Calculated properties

A (112̄0)-oriented surface of rhombohedral Au₂InSb (R3̄m, No. 166) (8.3 Å film) was studied in r²SCAN, where its mean NN distance equals 2.765 Å, its film thickness (nucleus to nucleus) equals 6.188 Å and its shortest interatomic distance equals 2.715 Å.
A (101)-oriented surface of tetragonal Mo₂Ni (I4/mcm, No. 140) (9.2 Å film) was studied in r²SCAN, where its mean NN distance equals 2.443 Å, its film thickness (nucleus to nucleus) equals 7.599 Å and its shortest interatomic distance equals 2.392 Å.
A (001)-oriented surface of triclinic Co₄FeNi₇ (P1̄, No. 2) (18.0 Å film) was studied in r²SCAN, where its mean NN distance equals 2.425 Å, its film thickness (nucleus to nucleus) equals 16.09 Å and its shortest interatomic distance equals 2.384 Å.
Within r²SCAN, a (110)-oriented surface of cubic IrMgRuTa (F4̄3m, No. 216) (19.8 Å film) is found to have a mean NN distance of 2.655 Å, a film thickness (nucleus to nucleus) of 18.51 Å and a shortest interatomic distance of 2.551 Å.
A (112̄0)-oriented surface of rhombohedral C₂MoSi (R3m, No. 160) (6.2 Å film) was studied in r²SCAN, where its mean NN distance equals 1.872 Å, its film thickness (nucleus to nucleus) equals 4.837 Å and its shortest interatomic distance equals 1.799 Å.
Within r²SCAN, a (101̄0)-oriented surface of trigonal Bi₄Pt₃Te₂ (P31m, No. 157) (18.3 Å film) is found to have a mean NN distance of 2.694 Å, a film thickness (nucleus to nucleus) of 16.98 Å and a shortest interatomic distance of 2.623 Å.
Within r²SCAN, a (010)-oriented surface of monoclinic Ti₄W (P2₁/m, No. 11) (9.1 Å film) is found to have a mean NN distance of 2.613 Å, a film thickness (nucleus to nucleus) of 7.434 Å and a shortest interatomic distance of 2.520 Å.
The (100) surface of CsPb2Cl5 (Immm) (8.7 Å film) was studied in r²SCAN, where its mean NN distance equals 2.877 Å, its film thickness (nucleus to nucleus) equals 7.790 Å and its shortest interatomic distance equals 2.754 Å.